We ran r2SCAN+rVV10 on an isolated slab with 5 metal-atom layers built from bulk Fm-3m ZrO₂ in the (110) orientation (bare, held to its symmetry) (remark: not checked against measurements) and found that its polymorph energy of the bulk from which the slab was cut, measured from the monoclinic (P21/c) bulk is 138.1 meV per cation.
When an unsupported 6-cation-layer (001) slab cleaved from ferroelectric o-HfO₂ (Pca21) (polar axis c, with 1 H2O taken up on each face per 26 Å² cell, faces named by its polarization as cut) is calculated with one-shot HSE06 on r2SCAN+rVV10 orbitals and geometries (remark: not checked against measurements), the polymorph energy of the bulk from which the slab was cut, measured from the monoclinic (P21/c) bulk is 71.9 meV per cation.
When a freestanding Hf₀.₅Zr₀.₅O₂ membrane with (100) faces and 7 cation layers, derived from the tetragonal P42/nmc polymorph (indexed on a 3.6 × 3.6 × 5.2 Å cell, Hf and Zr in alternate planes, bare) is calculated with one-shot HSE06 on r2SCAN+rVV10 orbitals and geometries (remark: not checked against measurements), the polymorph energy of the bulk from which the slab was cut, measured from the monoclinic (P21/c) bulk is 125.5 meV per cation.